DFT results

With PBEsol, we obtain for rock-salt MgSe in Fm-3m a ΔE relative to the WZ phase of -44.40 meV/atom.
With WC, we obtain for rock-salt GaN in Fm-3m (remark: doubtful: it includes the strain energy of another functional's geometry) a ΔE relative to the WZ phase of 438.5 meV/atom.
Calculations on wurtzite cadmium oxide (relaxed from Cmc2_1) with LDA (remark: doubtful: it includes the strain energy of another functional's geometry) yield a ΔE relative to the WZ phase of -0.020 meV/atom.
With PET-OMat-S (machine-learned potential), we obtain for rock-salt beryllium sulfide a ΔE relative to the WZ phase of 549.7 meV/atom.